Calculated properties

Within DFT-PBEsol, tetragonal Mg₂Y₆Ga₃Si [I4mm] ((001) in-plane biaxial strain of -1.6%) (remark: without LO-TO splitting) is found to have a highest zone-center phonon of 243 cm⁻¹.
tetragonal Ti₂CuIn [P4/mmm] was studied in HSE12s (remark: without LO-TO splitting), where its highest zone-center phonon equals 274 cm⁻¹.
Within DFT (LDA), cubic WMo₂Cr [F4̄3m] ((001) in-plane biaxial strain of -2.25%) (remark: without LO-TO splitting) is found to have a highest zone-center phonon of 283 cm⁻¹.
Within MACE-MPA-0 (machine-learned potential), trigonal Ta₃RuVN₅ [P3m1] (remark: without LO-TO splitting) is found to have a highest zone-center phonon of 534 cm⁻¹.
cubic Li₃Pb [Fm3̄m] (pressure: 3 GPa) was studied in DFT-PBEsol (remark: without LO-TO splitting), where its highest zone-center phonon equals 379 cm⁻¹.
Within Stillinger-Weber (force field), Cd5SeTe4 [R3m] (remark: without LO-TO splitting) is found to have a highest zone-center phonon of 234 cm⁻¹.
rhombohedral SbSeCl [R3m] was studied in r2SCAN+D3(BJ) (remark: without LO-TO splitting), where its highest zone-center phonon equals 227 cm⁻¹.
Within DFT-PBEsol, orthorhombic Hf₂CuAl [Amm2] (remark: without LO-TO splitting) is found to have a highest zone-center phonon of 352 cm⁻¹.
MgTaCo2 [P4/mmm] (+1.6% biaxial strain in the (001) plane, other dimensions held) was studied in DFT-r2SCAN (remark: without LO-TO splitting), where its highest zone-center phonon equals 289 cm⁻¹.
Pb2SeTe [R-3m] (-1.5% biaxial strain in the (0001) plane) was studied in DFT-r2SCAN (remark: without LO-TO splitting), where its highest zone-center phonon equals 144 cm⁻¹.
monoclinic PtAu₂ [C2/m] (under uniaxial strain of -1.2% in the [100] direction) was studied in DFT-PBEsol (remark: without LO-TO splitting), where its highest zone-center phonon equals 170 cm⁻¹.
rhombohedral MgBiO₃ [R3̄] was studied in DFT-HSE06 (remark: without LO-TO splitting), where its highest zone-center phonon equals 624 cm⁻¹.